First-principles data

Crystal & Case & Theory & Remark & Al 2p3/2 binding energy (referenced to the vacuum level of the adsorbate-free surface, calibrated to one measured line) [eV] \\
\hline
amorphous Al2O3 with 7.2 F per nm² & surface Al atom (bonded to F and 4 O, and to C of the adsorbate; 1.8 Å below the adsorbate-free surface's top heavy atom) beside intact adsorbed CF2, coverage 0.90 per nm² & r2SCAN ΔSCF on r2SCAN+rVV10 geometries & its lab check passed, but had no case like this; one small patch, and a learned potential made the glass; the surface is metastable, as it has a lower form; its calibration, in a metal, may not carry over; at best metastable, as a reacted form is lower & 81.78 \\
(001)-oriented anatase TiO$_2$ after surface hydroxylation (4.7 × 10¹⁴ terminal OH groups/cm²) & Al atom (bonded to 2 C and Cl, and to O of the surface) of intact adsorbed AlMe2Cl, surface coverage 0.78 nm⁻² & r2SCAN ΔSCF on r2SCAN+rVV10 geometries & its lab check passed, but had no case like this; the real surface's full reconstruction is left out; its calibration, in a metal, may not carry over; at best metastable, as a reacted form is lower & 78.34 \\